DFT results

Compound	System	Method	Remark	Result
*NH3 → *NH2 + *H on N(CH3)2*-precovered Mo(110), 4.5 N(CH3)2* nm⁻²	slab cell with a surface area of 1.12 nm²	harmonic transition-state theory on r2SCAN+rVV10//rev-vdW-DF2	the same calculation in rev-vdW-DF2 missed its lab check on clean surfaces' barriers; the layer rearranges into a higher form than its reference, and a lower one may exist; the barrier may be too high, as the path starts above the reactants' lowest state	log10(k_1/s⁻¹), forward step, T = 200 °C 6.4; log10(k_1/s⁻¹), forward step, T = 300 °C 7.4; log10(k_1/s⁻¹), forward step, T = 400 °C 8.1; log10 of the site-normalized backward rate constant in s⁻¹ at unit coverages, 300 °C -2.8
SiHCH2CHCH2(ads) → CH2CHCH2(ads) + SiH(ads) on mixed-terminated (Ni/Si) NiSi(111)	-	harmonic transition-state theory on rev-vdW-DF2	this method missed its lab check on barriers; the surface itself rearranges	log10(k_1/s⁻¹), forward step, T = 200 °C 4.5; log10(k_1/s⁻¹), forward step, T = 300 °C 6.2; log10(k_1/s⁻¹), forward step, T = 400 °C 7.4